Calculated properties

[transition-state theory on ωB97M-V//r²SCAN+rVV10] amorphous SiO2 with 4.1 OH per nm², bis(cyclopentadienyl)dimethylhafnium adsorbed on a full inhibitor layer of trimethoxy(propyl)silane (bound by Si(nPr)(OMe)3 + H* → SiC5H13O2* + CH4O; 2.8 per nm²), 1.45 nm² cell (remark: not checked against measurements; one patch of a glass that a learned potential made; the slab has a lower form; with estimated vibrations): 150 °C rate constant for desorption as the intact molecule, as log10(k/s⁻¹) = 10.8, 250 °C rate constant for desorption as the intact molecule, as log10(k/s⁻¹) = 12.1, 350 °C rate constant for desorption as the intact molecule, as log10(k/s⁻¹) = 13.0